{"compound": "Al₂Cr₂K₂O₇", "space_group": "P3̄m1", "method": "PBE+U", "maximum local spin moment [Bohr magnetons]": 2.900}
{"compound": "Cl₄MnNa₂", "space_group": "Pbam", "system": "FM ordering", "method": "PBEsol+U", "maximum local spin moment [Bohr magnetons]": 4.476}
{"compound": "CaCr₂O₉Ti₂", "space_group": "Pmmn", "method": "r2SCAN meta-GGA", "maximum local spin moment [Bohr magnetons]": 2.020}
{"compound": "ScLaBiFeO6", "space_group": "R3", "system": "-0.75% uniaxial strain along [0001]", "method": "r2SCAN meta-GGA", "remark": "not the ground state", "maximum local spin moment [Bohr magnetons]": 3.858, "total energy per atom referenced to zero strain [meV atom⁻¹]": 0.283, "σ_uniaxial (tensile > 0) [GPa]": -0.941}
{"compound": "LaYCr2O6", "space_group": "R3", "system": "at 2.5 GPa", "method": "DFT (PBE)", "maximum local spin moment [Bohr magnetons]": 2.513}
{"compound": "As₂MnO₈Sn", "space_group": "C2/c", "method": "r2SCAN meta-GGA", "maximum local spin moment [Bohr magnetons]": 2.870}
{"compound": "scacchite (Cl₂Mn)", "space_group": "R3̄m", "method": "mBJ", "remark": "not the ground state", "maximum local spin moment [Bohr magnetons]": 4.458}
{"compound": "BaBe₂FeO₄", "space_group": "P6̄2c", "method": "PBE+U", "maximum local spin moment [Bohr magnetons]": 3.700}
{"compound": "Ca₂Mn₂N", "space_group": "P4/mmm", "system": "+1% biaxial strain parallel to (001)", "method": "HSE06 hybrid DFT", "remark": "doubtful: differences from other cells or methods may come from unequal k-meshes, smearings or other settings", "maximum local spin moment [Bohr magnetons]": 4.450}
{"compound": "Li8VO6", "space_group": "R-3", "method": "r2SCAN meta-GGA", "maximum local spin moment [Bohr magnetons]": 0.987}
{"compound": "Ba3Fe4As4", "space_group": "Pmmm", "method": "DFT (PBE)", "maximum local spin moment [Bohr magnetons]": 2.660}
{"compound": "CoO₄Sb", "space_group": "I4̄m2", "system": "+0.8% biaxial strain parallel to (100)", "method": "DFT (PBEsol)", "remark": "doubtful", "maximum local spin moment [Bohr magnetons]": 0.921}